| crystal | case | functional | mean Bader net atomic charge on calcium [e] | mean Bader net atomic charge on hafnium [e] | mean Bader net atomic charge on tungsten [e] | mean Bader net atomic charge on oxygen [e] |
|---|---|---|---|---|---|---|
| antipolar orthorhombic (Pbca) HfO2 with Ca on 6.25% of the cation sites and W on 6.25% of the cation sites | stress-free, one quasi-random Hf28Ca2W2O64 cell | r2SCAN+rVV10 | 1.58 | 2.73 | 3.15 | -1.34 |